Formula; System; Functional; Remark; Ga 2p3/2 chemical shift referenced to the substrate's own Ga 2p3/2 line [eV]
clean GaN(10-10) surface; "surface Ga atom (bonded to 3 N, and to O of the adsorbate; level with the adsorbate-free surface's top heavy atom) beside intact adsorbed O3, θ = 1.01 nm⁻²"; PBEsol ΔSCF on r2SCAN+rVV10 geometries; "its lab check passed, but had no case like this; at best metastable, as a reacted form is lower"; 0.42
hydroxylated β-Ga2O3(010), with 5.8 terminal OH and 5.8 bridging OH per nm²; "surface Ga atom (bonded to 5 O, and to Cl of the adsorbate; 1.8 Å below the adsorbate-free surface's top heavy atom) beside reacted SiMe3Cl (split into C3H9Si (on O) and Cl (on Ga)), coverage 0.73 per nm²"; HSE06 ΔSCF on r2SCAN+rVV10 geometries; "its lab check passed, but had no case like this; other products may be lower"; 0.02